formula; space group; method; result
Cd3Te2Se; Cc; r²SCAN+rVV10; "electron m* at 15° relative to [10−1] 0.098 m_0; electron m* at 15° relative to [101] 0.099 m_0; effective electron mass in the b direction 0.10 m_0"
yttrium chromate(VI) (Y2Cr3O12); P-1, #2; r2SCAN; "mn* at 15° to the bc-plane normal 3.0 m_0; conduction-band effective mass at 10° to the b direction 5.9 m_0; effective electron mass at 3° to the ab-plane normal 14 m_0"
C9H7N3O; C2/c, #15; r²SCAN+rVV10; "me* along a 2.1 m_0; effective electron mass in the b direction 12 m_0; conduction-band effective mass normal to the (001) plane 13 m_0"
Li2InSbS4; P2/m; r2SCAN; "electron m* at 10° relative to [10−1] 0.42 m_0; effective electron mass in the b direction 0.50 m_0; electron m* at 10° relative to [101] 0.68 m_0"
C8H2O4Br4; C2/m, #12; r²SCAN+rVV10; "electron m* at 4° relative to [101] 1.6 m_0; effective electron mass in the b direction 4.0 m_0; electron m* at 16° relative to [10−1] 8.1 m_0"
Li2Cd(CO3)2; R-3, #148; r²SCAN+rVV10; "electron eff. mass (ab plane) 0.61 m_0; electron effective mass along [001] 0.69 m_0"
NaCa2ReN4; Pmn21, #31; r2SCAN; "effective electron mass in the b direction 1.7 m_0; electron effective mass along [001] 2.2 m_0; me* along a 5.1 m_0"
RbAgPuS3; Cmcm; r²SCAN+rVV10; "me* along a 3.5 m_0; electron effective mass along [001] 8.6 m_0"
K2GeCl4F2; C2/m, #12; r2SCAN; "effective electron mass in the b direction 0.60 m_0; me* at 2° from c 0.70 m_0; mn* at 2° to the bc-plane normal 1.5 m_0"
BaAg2SiTe2S2; C2, #5; r²SCAN+rVV10; "effective electron mass in the b direction 0.43 m_0; conduction-band effective mass normal to the (001) plane 0.48 m_0; me* along a 0.64 m_0"
Na3MnIn3Cl8; R-3m, #166; r²SCAN+U+rVV10; "electron eff. mass (ab plane) 0.58 m_0; electron effective mass along [001] 0.78 m_0"
C7H6CoN4; C2/c, #15; r²SCAN+rVV10; "effective electron mass in the b direction 30 m_0; electron m* at 5° relative to [101] 49 m_0"